First-principles data

Calculations on orthorhombic MgCdW2O6 in Pmn21 (-3.6% biaxial strain parallel to (010)) with PBE (remark: doubtful: the average over energy may be far from the value at the Fermi level itself, and can even change the other way) yield a density of states within about 0.4 eV of the Fermi level of 0.358 states/eV per atom.